DFT results

wz-AlN with a cation-site Lu concentration of 16.7%, (0001)-oriented film at +3% biaxial strain, single Al₄₀Lu₈N₄₈ special quasirandom structure, monodomain / DFT (r2SCAN) (remark: not checked against measurements) / elastic constant C11 295 GPa / elastic constant C12 108 GPa / elastic constant C13 112 GPa / elastic constant C33 229 GPa / elastic constant C44 118 GPa
vacancy-compensated Cr-doped Pca2₁ HfO₂, Cr on 18.8% of cation sites and vacancies on 4.69% of O sites, σ = 0, Hf₂₆Cr₆O₆₁ SQS (one configuration), monodomain, direction 1 = longest axis, direction 3 = +P defined from the fluorite structure / DFT (r2SCAN) (remark: not checked against measurements) / elastic constant C11 271 GPa / elastic constant C22 363 GPa / elastic constant C33 346 GPa / elastic constant C23 113 GPa / elastic constant C13 77 GPa / elastic constant C12 118 GPa
wz-GaN with a cation-site Sc concentration of 50%, (0001)-oriented film at 0% biaxial strain, single Ga₂₄Sc₂₄N₄₈ special quasirandom structure, monodomain / DFT (r2SCAN) (remark: not checked against measurements) / elastic constant C11 264 GPa / elastic constant C12 145 GPa / elastic constant C13 127 GPa / elastic constant C33 157 GPa / elastic constant C44 81 GPa
lithium- and titanium-codoped wurtzite GaN, with 2.08% and 4.17% of cation sites occupied, respectively, zero pressure, one Ga₄₅Ti₂LiN₄₈ SQS, single-domain state / DFT (r2SCAN) (remark: not checked against measurements) / elastic constant C11 345 GPa / elastic constant C12 130 GPa / elastic constant C13 97 GPa / elastic constant C33 371 GPa / elastic constant C44 93 GPa
wurtzite AlN with Y on 16.7% of the cation sites, with the dopants filling whole columns along c, stress-free, Al40Y8N48 cell, single domain / hybrid DFT (HSE06) (remark: not checked against measurements) / elastic constant C11 323 GPa / elastic constant C12 146 GPa / elastic constant C13 112 GPa / elastic constant C33 318 GPa / elastic constant C44 102 GPa
Pca2₁ ZrO₂ with Zn on 3.12% and Mo on 3.12% of the cation sites, σ = 0, Zr₃₀ZnMoO₆₄ SQS (one configuration), monodomain, direction 1 = longest axis, direction 3 = +P defined from the fluorite structure / DFT-PBEsol (remark: not checked against measurements) / elastic constant C11 324 GPa / elastic constant C22 355 GPa / elastic constant C33 350 GPa / elastic constant C23 118 GPa / elastic constant C13 97 GPa / elastic constant C12 126 GPa
Pca2₁ HfO₂ with Al on 3.12% and Nb on 3.12% of the cation sites, σ = 0, Hf₃₀AlNbO₆₄ SQS (one configuration), monodomain, direction 1 = longest axis, direction 3 = +P defined from the fluorite structure / DFT (r2SCAN) (remark: not checked against measurements) / elastic constant C11 349 GPa / elastic constant C22 406 GPa / elastic constant C33 407 GPa / elastic constant C23 131 GPa / elastic constant C13 98 GPa / elastic constant C12 130 GPa
vacancy-compensated Lu-doped Pca2₁ HfO₂, Lu on 6.25% of cation sites and vacancies on 1.56% of O sites, (001) thin film under 0% epitaxial strain, equal biaxial, one Hf₃₀Lu₂O₆₃ SQS supercell, single-domain, Cartesian 1 along the longest lattice vector of the polar cell, 3 along +P with fluorite as the zero of polarization / r²SCAN+rVV10 (remark: not checked against measurements) / elastic constant C11 394 GPa / elastic constant C22 402 GPa / elastic constant C33 398 GPa / elastic constant C23 132 GPa / elastic constant C13 120 GPa / elastic constant C12 155 GPa
ZrO₂ (Pca2₁) doped with Ge at 9.38% of the cation sublattice, σ = 0, Zr₂₉Ge₃O₆₄ SQS (one configuration), monodomain, direction 1 = longest axis, direction 3 = +P defined from the fluorite structure / r²SCAN+rVV10 (remark: not checked against measurements; the polar phase is strongly distorted) / elastic constant C11 287 GPa / elastic constant C22 372 GPa / elastic constant C33 387 GPa / elastic constant C23 136 GPa / elastic constant C13 100 GPa / elastic constant C12 121 GPa
polar orthorhombic (Pca21) HfO2 with Nd on 6.25% of the cation sites and compensating vacancies on 1.56% of the O sites, (111) film at 0% biaxial strain, one quasi-random Hf30Nd2O63 cell, single domain, axis 1 the long one and 3 along the polarization as counted from fluorite / DFT (LDA) (remark: not checked against measurements) / elastic constant C11 396 GPa / elastic constant C22 388 GPa / elastic constant C33 380 GPa / elastic constant C23 133 GPa / elastic constant C13 129 GPa / elastic constant C12 161 GPa
Pca2₁ Hf₀.₅Zr₀.₅O₂ with Al on 3.12% and Ta on 3.12% of the cation sites, σ = 0, Hf₁₅Zr₁₅AlTaO₆₄ SQS (one configuration), monodomain, direction 1 = longest axis, direction 3 = +P defined from the fluorite structure / hybrid DFT (HSE06) (remark: not checked against measurements) / elastic constant C11 330 GPa / elastic constant C22 406 GPa / elastic constant C33 403 GPa / elastic constant C23 130 GPa / elastic constant C13 91 GPa / elastic constant C12 125 GPa
wurtzite GaN with Er on 33.3% of the cation sites, stress-free, one quasi-random Ga32Er16N48 cell, single domain / DFT-PBEsol (remark: not checked against measurements) / elastic constant C11 234 GPa / elastic constant C12 125 GPa / elastic constant C13 115 GPa / elastic constant C33 207 GPa / elastic constant C44 62 GPa
Pca2₁ Hf₀.₅Zr₀.₅O₂ with Y on 6.25% and Ta on 6.25% of the cation sites, σ = 0, Hf₁₄Zr₁₄Y₂Ta₂O₆₄ SQS (one configuration), monodomain, direction 1 = longest axis, direction 3 = +P defined from the fluorite structure / DFT (r2SCAN) (remark: not checked against measurements) / elastic constant C11 354 GPa / elastic constant C22 394 GPa / elastic constant C33 385 GPa / elastic constant C23 128 GPa / elastic constant C13 104 GPa / elastic constant C12 136 GPa
50% Zr-substituted polar orthorhombic HfO₂ (Pca21) with layer-by-layer dopant filling of adjacent cation planes normal to b, zero stress, Hf₁₆Zr₁₆O₆₄ supercell, single domain, axis 1 ∥ long axis, axis 3 ∥ P (fluorite reference) / DFT (r2SCAN) (remark: not checked against measurements) / elastic constant C11 373 GPa / elastic constant C22 404 GPa / elastic constant C33 396 GPa / elastic constant C23 130 GPa / elastic constant C13 108 GPa / elastic constant C12 143 GPa
wz-GaN with a cation-site Gd concentration of 33.3%, (0001)-oriented film at 0% biaxial strain, single Ga₃₂Gd₁₆N₄₈ special quasirandom structure, monodomain / r²SCAN+rVV10 (remark: not checked against measurements) / elastic constant C11 224 GPa / elastic constant C12 123 GPa / elastic constant C13 117 GPa / elastic constant C33 224 GPa / elastic constant C44 56 GPa
ZrO₂ (Pca2₁) doped with Ge at 6.25% of the cation sublattice, (001) thin film under -1% epitaxial strain, equal biaxial, one Zr₃₀Ge₂O₆₄ SQS supercell, single-domain, Cartesian 1 along the longest lattice vector of the polar cell, 3 along +P with fluorite as the zero of polarization / DFT-PBEsol (remark: not checked against measurements) / elastic constant C11 351 GPa / elastic constant C22 371 GPa / elastic constant C33 384 GPa / elastic constant C23 136 GPa / elastic constant C13 113 GPa / elastic constant C12 149 GPa